Task: estimate the ωB97M-V/SMD//B3LYP-D4 result for the first transition state in the aqueous oxidation of the Si-P bond of SiH2(OH)-PH2 (a cluster model of phosphorus-doped silicon) by H2O2 with F⁻ (3 further explicit waters, etchant at 1 mol/L, its parts already together, multistep oxidation; at this point: Si-O forms and H transfer).
Answer: Si-P Wiberg bond order (bond to the leaving group) 0.92, IAO partial charge of the central Si 1.02 e, leaving P atom charge (IAO) -0.21 e and Wiberg bond order (WBO) of the forming silicon–oxygen bond 0.30